Chevrel phase CaMo6Se8: theory against experiment

Lattice constant c: calculated: r²SCAN 11.91 Å | experiment: 11.83 Å (rhombohedral, hexagonal axes)
Lattice constant a: calculated: r²SCAN 9.611 Å | experiment: 9.5 Å (rhombohedral, hexagonal axes)